Simulation summary

formula; case; method; remark; result
α-cristobalite SiO2(101) with 4.9 single silanols per nm²; "band of the O-H stretch of weakly hydrogen-bonded OH bonded to Si (the lower in wavenumber of 2 such; one mode per cell) at the reacting site before the step O-SiMe3* + SiCl4 → O-SiCl3* + SiMe3Cl (earlier: SiMe3(NMe2) binds at O-H and loses NMe2 as HNMe2), 1.6 nm² cell"; r2SCAN+rVV10; not checked against measurements; infrared intensity (per cell, field normal to the surface) 15 km/mol
H-terminated Si(100)-(2×1) (one H per dimer atom); "band of the rock of CH3 bonded to C (mixed with the rock of CH2 bonded to two C; twist of CH2 bonded to two C; one mode per cell) at the reacting site after the step Si-H* + Ru(EtCp)(dmpd) → Si-Ru(EtCp)* + Hdmpd (dmpd = 2,4-dimethylpentadienyl), cell area 1.2 nm²"; DFT (PBEsol); "not checked against measurements; the product may have lower forms; rough, from few k-points"; infrared intensity (per cell, summed over both in-plane directions) 5.0 km/mol